{"compound": "silicon carbide", "space_group": "P3m1", "system": "substitutional phosphorus on the carbon site (P_C), Wyck. 1a, frac. coords. 0 0 0.55", "method": "DD-RSH-CAM", "transition level above valence band (+1/0) [eV]": 2.81, "transition level below conduction band (+1/0) [eV]": 0.05, "experimental value": "SiC (4H, P63mc): defect level below the conduction band 93 meV, or 0.093 eV (for P, 300 K, donor, cubic site); SiC (phase not stated): defect level below the conduction band 60 meV (for P, donor, hexagonal site)"}